Calculated properties

Ga₂GeSe₆ in C2/c, #15 was studied in r2SCAN+rVV10, where its distance to the next valence band equals 0.17 eV.